First-principles data

Task: estimate the rVV10 result for a sheet of Hf2VSnS8 (P2/m) (2 layers).
Answer: electron work function 6.2 eV

Q: What does PBEsol give for a lithium substitutional on gallium (Li_Ga) in corundum-type Ga2O3 (sublattice concentration 1/16)?
A: The theoretical largest spacing between adjacent energy levels near the Fermi level is 2.781 eV and the theoretical HOMO-LUMO energy gap ΔEHL is 0.000 eV.
As measured, undoped Ga2O3 (α, corundum, R-3c) has a band gap of 5.1 eV.

Task: estimate the HSE06 result for a neutral lanthanum monovacancy (V_La) (site 2 of 3) in La4Sb3O4 (C2, No. 5) (33-site supercell, all Δμ = 0 relative to the elemental phases) (remark: doubtful: it includes the strain energy of another functional's geometry).
Answer: formation enthalpy 6.7 eV

Task: estimate the PBEsol result for a neutral Mg vacancy in CaMgIn (Pnma) (24-atom cell, from the pure elements).
Answer: formation enthalpy 1.2 eV